{"formula": "OH-terminated α-cristobalite SiO₂(101), 4.9 single SiOH/nm²", "case": "reaction O-Sb(OEt)2* + H → O-Sb(OEt)(OCHMe)* + H2 (hydrogen abstraction by a radical; following O-H* + Sb(OEt)3 → O-Sb(OEt)2* + EtOH; the grafted Sb is bonded to one O of the surface), A = 1.63 nm² per surface cell", "xc": "r2SCAN+rVV10", "d(H–H) at the TS (bond formed) [Å]": 1.08, "transition-state interatomic distance of the C–H bond broken in the reaction [Å]": 1.23, "lower bound on the imaginary frequency of the transition state [cm-1]": 814}